Computed values

- ScZnIn intermetallic (space group P-62m), (10-10) surface plane, 13.1 Å film: r2SCAN surface energy 1.19 J/m²
- PtAg5 intermetallic (space group P4/mmm), neutral silver vacancy (site 2 of 3), 24-atom cell: r2SCAN density of states within about 0.4 eV of the Fermi level 0.348 states/eV per atom
- strontium copper manganese selenide (SrCuMnSe3) (space group Cmcm), (110) surface plane, 3.7 Å film: HSE06 ionization potential 5.22 eV
- NaLiV2Se4 (space group C2/m): HSE06 volume 17.6 Å³ per atom
- lead zirconium oxide (PbZr3O7) (space group P21/m), nitrogen atom occupying an oxygen lattice site (site 6 of 7), 1 in 28: r2SCAN+rVV10 (remark: doubtful: it includes the strain energy of another functional's geometry) substitution energy 5.51 eV
- lithium lanthanum iron oxide (LiLa2FeO6) (space group R-3), scandium atom occupying a lanthanum lattice site, 1 in 8: r2SCAN (remark: not the ground state) net spin moment of the cell 12 μB, largest spin moment on one atom 2.447 μB
- cadmium mercury oxide (CdHgO2) (space group R-3m), (11-20) surface plane, 7.0 Å film: HSE06 ionization potential 6.32 eV
- Y2GaAu intermetallic (space group Amm2): LDA (remark: doubtful: the cell and its end members may not have kept one structure) energy of mixing from YGa and YAu in the Cmcm structure 30.32 meV/atom
- scandium nickel aluminum silicide (Sc3NiAl3Si2), slab model of the (10-10) surface, about 11 Å thick (on the ordered crystal's own axes), with Ti for the outermost Sc: LDA density of states within about 0.2 eV of the Fermi level 0.584 states/eV per atom
- PtAu intermetallic (space group P4/nmm), (001) surface plane, 8.1 Å film: PBEsol surface energy 1.29 J/m²
- iron silicide (FeSi) (space group Pm-3m), silver atom occupying an iron lattice site, 12.5% Ag: HSE06 (remark: doubtful: the cell isn't fully relaxed) density of states within about 0.4 eV of the Fermi level 0.358 states/eV per atom, spin polarisation near the Fermi level -8.41 %, net spin moment of the cell 7.68 μB, largest spin moment on one atom 1.563 μB
- Ti2TaAl9 intermetallic (space group C2/m), (100) surface plane, 6.8 Å film: HSE06 calculated band gap 0.00 eV